{"compound": "the reaction HCOOH* → COOH* + H* on Ir(111) precovered with 3.1 acac per nm²", "system": "1.61 nm² cell, acac: acetylacetonate", "method": "r2SCAN+rVV10//rev-vdW-DF2", "remark": "the same calculation in rev-vdW-DF2 missed its lab check on clean surfaces' barriers; the layer rearranges into a lower form than its reference; the layer has a lower arrangement that the search missed; counts from the reactant's rearranged layer; the top may be too high, as its layer is in a higher form than the reactant's; the search may have missed a lower arrangement of the layer", "activation barrier relative to the adsorbed reactant [eV]": 0.43}
{"compound": "loss of one H atom from adsorbed CH₃CHCHC to the Rh(100) surface, leaving CH₃CCHC* and H*", "method": "optB88-vdW//rev-vdW-DF2", "remark": "the same calculation in rev-vdW-DF2 missed its lab check", "activation barrier relative to the adsorbed reactant [eV]": 0.79}